DFT results

Task: estimate the Boltzmann equation in r2SCAN+rVV10 result for MgCd₂ZnS₄ (I4̄).
Answer: share of the lattice thermal conductivity that is tunnelling between modes at 300 K by the Boltzmann equation in r2SCAN 1.11 %, ratio of the lattice thermal conductivity in r2SCAN with dispersion forces at 300 K in the best direction to that in the worst 1.07, lattice thermal conductivity in r2SCAN with dispersion forces at 300 K in the worst direction 7.70 W/(m K), mean width of the phonons, as a share of their frequency, in r2SCAN with dispersion forces at 300 K 1.4 % and mean lattice thermal conductivity at 300 K by the Boltzmann equation in r2SCAN 8.06 W/(m K)

Task: estimate the Boltzmann equation in r2SCAN result for Cu₄GeO₄ (P4₂/n).
Answer: share of the lattice thermal conductivity that is tunnelling between modes at 300 K by the Boltzmann equation in r2SCAN 15.29 %, ratio of the best direction's lattice thermal conductivity to the worst's at 300 K by the Boltzmann equation in r2SCAN 1.36, lattice thermal conductivity in its worst direction at 300 K by the Boltzmann equation in r2SCAN 1.73 W/(m K), mean width of the phonons, as a share of their frequency, at 300 K by the Boltzmann equation in r2SCAN 3.30 % and mean lattice thermal conductivity at 300 K by the Boltzmann equation in r2SCAN 2.14 W/(m K)

Task: estimate the Boltzmann equation in r2SCAN+rVV10 result for SrZnOSe (P6₃mc).
Answer: share of the lattice thermal conductivity that is tunnelling between modes at 300 K by the Boltzmann equation in r2SCAN 1.76 %, ratio of the best direction's lattice thermal conductivity to the worst's at 300 K by the Boltzmann equation in r2SCAN 1.70, lattice thermal conductivity in its worst direction at 300 K by the Boltzmann equation in r2SCAN 3.61 W/(m K), mean width of the phonons, as a share of their frequency, at 300 K by the Boltzmann equation in r2SCAN 1.28 % and mean lattice thermal conductivity at 300 K by the Boltzmann equation in r2SCAN 5.31 W/(m K)

Q: What does Boltzmann equation in r2SCAN give for CaPtTeO₆ (P312)?
A: The share of the lattice thermal conductivity that is tunnelling between modes at 300 K by the Boltzmann equation in r2SCAN is 1.05 %, the ratio of the best direction's lattice thermal conductivity to the worst's at 300 K by the Boltzmann equation in r2SCAN is 3.53, the lattice thermal conductivity in its worst direction at 300 K by the Boltzmann equation in r2SCAN is 5.35 W/(m K), the mean width of the phonons, as a share of their frequency, at 300 K by the Boltzmann equation in r2SCAN is 0.70 % and the mean lattice thermal conductivity in r2SCAN at 300 K is 14.38 W/(m K).

Task: estimate the Boltzmann equation in r2SCAN result for Ba3Si2As4 (C2/c).
Answer: share of the lattice thermal conductivity that is tunnelling between modes at 300 K by the Boltzmann equation in r2SCAN 12.51 %, ratio of the best direction's lattice thermal conductivity to the worst's at 300 K by the Boltzmann equation in r2SCAN 1.46, lattice thermal conductivity in its worst direction at 300 K by the Boltzmann equation in r2SCAN 0.97 W/(m K), mean width of the phonons, as a share of their frequency, at 300 K by the Boltzmann equation in r2SCAN 2.09 % and mean lattice thermal conductivity in r2SCAN at 300 K 1.1 W/(m K)

Q: What does Boltzmann equation in r2SCAN+rVV10 give for HgSnAs₂ (I4̄2d)?
A: The share of the lattice thermal conductivity that is tunnelling between modes at 300 K by the Boltzmann equation in r2SCAN is 8.45 % and the mean width of the phonons, as a share of their frequency, in r2SCAN with dispersion forces at 300 K is 2.6 %.

Task: estimate the Boltzmann equation in r2SCAN result for YAl₃O₆ (C2/c).
Answer: share of the lattice thermal conductivity that is tunnelling between modes at 300 K by the Boltzmann equation in r2SCAN 7.96 %, ratio of the best direction's lattice thermal conductivity to the worst's at 300 K by the Boltzmann equation in r2SCAN 1.34, lattice thermal conductivity in its worst direction at 300 K by the Boltzmann equation in r2SCAN 7.39 W/(m K), mean width of the phonons, as a share of their frequency, at 300 K by the Boltzmann equation in r2SCAN 1.50 % and mean lattice thermal conductivity in r2SCAN at 300 K 8.3 W/(m K)

Q: What does Boltzmann equation in r2SCAN give for ScGaO₃ (P6₃cm)?
A: The share of the lattice thermal conductivity that is tunnelling between modes at 300 K by the Boltzmann equation in r2SCAN is 6.24 %, the ratio of the best direction's lattice thermal conductivity to the worst's at 300 K by the Boltzmann equation in r2SCAN is 1.04, the lattice thermal conductivity in its worst direction at 300 K by the Boltzmann equation in r2SCAN is 12.85 W/(m K), the mean width of the phonons, as a share of their frequency, at 300 K by the Boltzmann equation in r2SCAN is 1.74 % and the mean lattice thermal conductivity in r2SCAN at 300 K is 13.03 W/(m K).

Task: estimate the Boltzmann equation in r2SCAN result for orthorhombic ZnSiN2 (Pna21).
Answer: share of the lattice thermal conductivity that is tunnelling between modes at 300 K by the Boltzmann equation in r2SCAN 0.40 %, ratio of the best direction's lattice thermal conductivity to the worst's at 300 K by the Boltzmann equation in r2SCAN 1.18, lattice thermal conductivity in its worst direction at 300 K by the Boltzmann equation in r2SCAN 50.96 W/(m K), mean width of the phonons, as a share of their frequency, at 300 K by the Boltzmann equation in r2SCAN 0.75 %, mean lattice thermal conductivity at 300 K by the Boltzmann equation in r2SCAN 54.60 W/(m K) and mean lattice thermal conductivity in r2SCAN at 300 K in grains of 20 nm 4.76 W/(m K)

Q: What does Boltzmann equation in r2SCAN give for O3-NaScO₂?
A: The share of the lattice thermal conductivity that is tunnelling between modes at 300 K by the Boltzmann equation in r2SCAN is 1.67 %, the ratio of the best direction's lattice thermal conductivity to the worst's at 300 K by the Boltzmann equation in r2SCAN is 2.23, the lattice thermal conductivity in its worst direction at 300 K by the Boltzmann equation in r2SCAN is 6.93 W/(m K), the mean width of the phonons, as a share of their frequency, at 300 K by the Boltzmann equation in r2SCAN is 1.66 % and the mean lattice thermal conductivity in r2SCAN at 300 K is 12.6 W/(m K).

Q: What does Boltzmann equation in r2SCAN give for Y3GaS2 (Immm)?
A: The share of the lattice thermal conductivity that is tunnelling between modes at 300 K by the Boltzmann equation in r2SCAN is 0.95 % and the mean width of the phonons, as a share of their frequency, at 300 K by the Boltzmann equation in r2SCAN is 0.79 %.

Task: estimate the Boltzmann equation in r2SCAN result for ZnAlAsSe (R3m).
Answer: share of the lattice thermal conductivity that is tunnelling between modes at 300 K by the Boltzmann equation in r2SCAN 0.30 %, ratio of the best direction's lattice thermal conductivity to the worst's at 300 K by the Boltzmann equation in r2SCAN 1.18, lattice thermal conductivity in its worst direction at 300 K by the Boltzmann equation in r2SCAN 16.26 W/(m K), mean width of the phonons, as a share of their frequency, at 300 K by the Boltzmann equation in r2SCAN 0.68 % and mean lattice thermal conductivity at 300 K by the Boltzmann equation in r2SCAN 18.25 W/(m K)